Formula & Space group & System & Method & Remark & Result \\
\hline
AlN & - & Zn$_{Al}$–Ga$_{Al}$ pair, charge 0, spin 1/2, about Cs symmetry, nucleus: Zn with 4 N at 1.96 to 2.21 Å, part of the defect, 2.21 Å from the atom with the most spin & r2SCAN on HSE06 geometries & the isotropic part lacks core polarization & isotropic part of the zinc-67 hyperfine coupling -41.2 MHz; ⁶⁷Zn anisotropic hyperfine constant b (A∥ = a + 2b) 9.21 MHz \\
monoclinic ZrO$_{2}$ & - & V$_{O}$–Nb$_{Zr}$ pair, charge 0, spin 1/2, on the O site with 4 Zr at a mean 2.21 Å, about C1 symmetry, nucleus: Zr with 7 O at 2.05 to 2.27 Å, 3.57 Å from the atom with the most spin & HSE06 & hardly checked against measurements for such a metal; the isotropic part lacks core polarization & ⁹¹Zr anisotropic hyperfine coupling constant b (A∥ = a + 2b) -0.41 MHz \\
CuCl(110) surface & - & reaction Cu* + Cl* + 2 pyridine(g) → Cu vacancy + CuCl(py)2(g) (py = pyridine) at a top Cu atom (originally bonded to 3 Cl), 1.60 nm² cell & HSE06-D3(BJ)//r2SCAN+rVV10 & not checked against measurements; the whole slab distorted, so it may not be the real surface & overall reaction energy per atom removed 0.66 eV \\
F-covered Ag(111) at a coverage of 3.5 F atoms/nm², starting from the clean surface & - & 0.86 nm² cell & rev-vdW-DF2//r2SCAN+rVV10 & r2SCAN+rVV10 missed its lab check on level shifts & surface work function 5.79 eV; work function change upon surface modification 1.06 eV \\
reaction MoH2Cp2* → MoH2(cyclo[CCHCHCHCH])(Cp)* + H* on Si-terminated tetragonal MoSi2(112) precovered with 7.3 H per nm² & - & 1.65 nm² cell & harmonic transition-state theory on rev-vdW-DF2 & this method missed its lab check on clean surfaces' barriers; may be too fast, as any rise to the separated fragments isn't counted & decadic logarithm of the reactive sticking coefficient at 300 °C in the absence of blocking by the layer -2.3 \\
Ta(CH$_{3}$)$_{3}$Cl$_{2}$ + CH$_{3}$CH$_{2}$OH → Ta(CH$_{3}$CH$_{2}$O)(CH$_{3}$)$_{3}$Cl + HCl (gas-phase protonolysis) & - & - & r2SCAN-D4//ωB97X-D3(BJ) & the same calculation in ωB97M-V missed its lab check on transition metals' reaction enthalpies & 298 K reaction enthalpy -16.8 kJ mol⁻¹ \\
4H-SiC & P6$_{3}$mc, #186 & P$_{Si}$–C$_{Si}$ pair, 4H polytype, charge 0, spin 1/2, on the quasi-cubic site of Si and the quasi-cubic site of Si, about C1 symmetry, nucleus: C with 1 C at 1.56 Å and 3 Si at 1.89 to 1.95 Å, 1.56 Å from the atom with the most spin & DD-PBE0 on HSE06 geometries & this charge is never the stable one & ¹³C isotropic hyperfine parameter a$_{iso}$ -19.8 MHz; ¹³C anisotropic hyperfine parameter b (A∥ = a + 2b) 1.12 MHz; integrated spin magnetization in the atom's Voronoi volume 0.012 electrons \\
amorphous indium-gallium oxide (1:5 In:Ga) & - & O atom (of a hydroxyl; neighbours Ga at 1.88 Å (which has 5 O), Ga at 1.88 Å (4 O); H at 0.971 Å; 0.97 Å from the defect) at interstitial H (charge +1; as a hydroxyl; nearest metals Ga at 2.4 Å, Ga at 2.5 Å, Ga at 2.7 Å, Ga at 2.7 Å and In at 3.5 Å) & r²SCAN & such values missed their lab check; a learned potential made the glass; includes a lasting rearrangement of the glass & nuclear quadrupole coupling constant C_Q of ¹⁷O 7.26 MHz; EFG asymmetry parameter η 0.73 \\